* Ba2SrPbO5 (space group P-42m): MACE-MPA-0 (machine-learned potential) (remark: doubtful: the cell and its end members may not have kept one structure) energy relative to the composition-weighted average of Ba3PbO5 and Sr3PbO5 in their P-43m forms 3.945 meV per atom